First-principles data

DFT (r2SCAN) run on MgCu4P2 [R-3m] (remark: metallic, and in good metals electrons carry most of the heat) finished: Pugh's ratio B/G = 5.77, longitudinal sound velocity = 4.71 km s⁻¹, sound velocity vT (shear mode) = 1.77 km s⁻¹, average sound speed v_avg = 2.01 km s⁻¹, Debye temperature (ΘD) = 250 K, amorphous limit of the lattice thermal conductivity = 0.80 W m⁻¹ K⁻¹
DFT (r2SCAN) run on H6K2O6Pd [#148] finished: Pugh's ratio B/G = 2.13, longitudinal sound velocity = 4.43 km s⁻¹, sound velocity vT (shear mode) = 2.38 km s⁻¹, average sound speed v_avg = 2.66 km s⁻¹, Debye temperature (ΘD) = 368 K, amorphous limit of the lattice thermal conductivity = 1.1 W m⁻¹ K⁻¹